Computed values

| Formula | Space group | Method | Remark | Result |
|---|---|---|---|---|
| RbNa2TaSe4 | I-42m | r²SCAN+D3(BJ) | - | harmonic average of the effective mass of holes over crystal directions 1.071 m0 |
| W3MoS7O | Pm | rVV10 | - | harmonic average of the effective mass of holes over crystal directions 0.737 m0; VRH shear modulus G 37.88 GPa; polycrystalline Young's modulus (Hill) 93.99 GPa; maximum phonon frequency at Γ (simulation cell) 536.5 cm-1; formation energy referenced to the Pmm2 phases of W3MoS8 and W3MoO8 37.00 meV atom⁻¹; isotropic Poisson ratio (VRH) 0.241 |
| MgBeSi2P4 | I-4 | PBEsol+D3(BJ) | - | harmonic average of the effective mass of holes over crystal directions 0.367 m0 |
| ordered MnAs1.5P2.5 | P1 | HSE06 | - | harmonic average of the effective mass of holes over crystal directions 1.352 m0; formation energy referenced to the P-1 phases of MnP4 and MnAs4 58.80 meV atom⁻¹ |
| RbNaZn2As2 | P-3m1 | r²SCAN | - | harmonic average of the effective mass of holes over crystal directions 0.141 m0 |
| Te2P2S | R-3m | r²SCAN+D4 | - | harmonic average of the effective mass of holes over crystal directions 0.263 m0 |
| MgSiO3 | P21/m | mTASK | doubtful | harmonic average of the effective mass of holes over crystal directions 5.071 m0 |
| Mg3CdTe3S | R3m | r²SCAN | doubtful | harmonic average of the effective mass of holes over crystal directions 0.438 m0 |
| RbLi2InBr6 | R-3 | PBEsol | - | harmonic average of the effective mass of holes over crystal directions 1.202 m0; VRH shear modulus G 7.00 GPa; polycrystalline Young's modulus (Hill) 17.86 GPa; stiffness matrix element C11 30.59 GPa; stiffness matrix element C12 9.86 GPa; stiffness matrix element C13 5.77 GPa |
| Ba4SiGeS4Se4 | Pm | PBEsol | - | harmonic average of the effective mass of holes over crystal directions 0.639 m0; VRH shear modulus G 17.25 GPa; polycrystalline Young's modulus (Hill) 43.96 GPa; maximum phonon frequency at Γ (simulation cell) 511.9 cm-1; formation energy referenced to the P21/m phases of Ba2SiS2Se2 and Ba2GeS2Se2 0.566 meV atom⁻¹; isotropic Poisson ratio (VRH) 0.274 |
| GeSi4C5 | P3m1 | GFN1-xTB (tight binding) | - | harmonic average of the effective mass of holes over crystal directions 0.881 m0 |
| ordered Sn0.25Ge0.75Se2 | P-4 | PBEsol | - | harmonic average of the effective mass of holes over crystal directions 0.385 m0; VRH shear modulus G 9.93 GPa; polycrystalline Young's modulus (Hill) 24.86 GPa; stiffness matrix element C11 31.02 GPa; stiffness matrix element C12 0.12 GPa |
| Mg2CuAlSe4 | I-42m | TASK | doubtful | harmonic average of the effective mass of holes over crystal directions 1.722 m0 |
| Sr2HfO3F2 | P4/nmm | PBEsol | - | harmonic average of the effective mass of holes over crystal directions 1.605 m0 |
| CaHAs | Pnma | TASK | - | harmonic average of the effective mass of holes over crystal directions 0.359 m0 |
| BeAg2I4 | I-42m | GFN1-xTB (tight binding) | - | harmonic average of the effective mass of holes over crystal directions 0.831 m0; VRH shear modulus G 6.74 GPa; polycrystalline Young's modulus (Hill) 17.71 GPa; stiffness matrix element C11 18.95 GPa; stiffness matrix element C12 11.37 GPa; stiffness matrix element C13 14.81 GPa |
| YLuTaAsO8 | I-4m2 | TASK | - | harmonic average of the effective mass of holes over crystal directions 4.404 m0 |
| CsNaGe2H6 | Pm | r²SCAN+D3(BJ) | doubtful | harmonic average of the effective mass of holes over crystal directions 1.342 m0 |
| Ag2ZnTiS3Te | Cm | r²SCAN | - | harmonic average of the effective mass of holes over crystal directions 1.074 m0 |
| InPS3Se | P1 | r²SCAN | - | harmonic average of the effective mass of holes over crystal directions 0.816 m0 |
| Sc3CuO6 | P-1 | r²SCAN | doubtful | harmonic average of the effective mass of holes over crystal directions 1.285 m0 |
| ZrIrP | F-43m | PBEsol | doubtful | harmonic average of the effective mass of holes over crystal directions 0.302 m0 |
| ScInN2 | I41/amd | MGGAC | - | harmonic average of the effective mass of holes over crystal directions 0.583 m0 |
| SrPbS2O8 | P-3m1 | PBEsol | - | harmonic average of the effective mass of holes over crystal directions 1.430 m0; VRH shear modulus G 16.20 GPa; polycrystalline Young's modulus (Hill) 44.38 GPa; stiffness matrix element C11 83.74 GPa; stiffness matrix element C12 44.14 GPa |